Computed values

- cubic Pd₆Ag₂B(111) surface (Fm3̄m), slab thickness = 13.9 Å: r²SCAN surface energy 1.29 J/m²
- rhombohedral LaFe(112̄0) surface (R3̄m), slab thickness = 5.9 Å: MACE-MPA-0 (machine-learned potential) surface energy 1.00 J/m²